Calculated properties

gaseous WOI2 by ωB97M-V//PBE0-D3(BJ) => energy of the broken-symmetry singlet relative to the triplet 16.0 kJ/mol
gaseous CoI by r²SCAN-D4//PBE0-D3(BJ) (remark: spin-orbit coupling is treated only roughly) => ΔE(BS singlet − triplet) 90.8 kJ mol⁻¹
gaseous CrBr4 by r²SCAN-D4//PBE0-D3(BJ) => ΔE(BS singlet − triplet) 63.5 kJ mol⁻¹
gaseous NiCl2(NH2Me) by ωB97M-V//PBE0-D3(BJ) => ΔE(BS singlet − triplet) 43.4 kJ mol⁻¹
gaseous NiBr2 by ωB97M(2)//PBE0-D3(BJ) => ΔE(BS singlet − triplet) 46.2 kJ mol⁻¹
gaseous MoCl4 by PBE0-D3(BJ) => ΔE(BS singlet − triplet) 34.4 kJ mol⁻¹
gaseous MoOF2 by PBE0-D3(BJ) => energy of the broken-symmetry singlet relative to the triplet 28.0 kJ/mol
gaseous Fe(CO)3 by r²SCAN-D4//PBE0-D3(BJ) => ΔE(BS singlet − triplet) 41.5 kJ mol⁻¹
gaseous NiCl2(C2H4) by ωB97M(2)//PBE0-D3(BJ) => ΔE(BS singlet − triplet) 3.8 kJ mol⁻¹
gaseous NiO by ωB97M(2)//PBE0-D3(BJ) => energy of the broken-symmetry singlet relative to the triplet 64.4 kJ/mol
gaseous ReBr5 by PBE0-D3(BJ) => ΔE(BS singlet − triplet) 28.4 kJ mol⁻¹
gaseous PtBr4 by r²SCAN-D4//PBE0-D3(BJ) (remark: a ground state's spin is unsure) => ΔE(BS singlet − triplet) 6.2 kJ mol⁻¹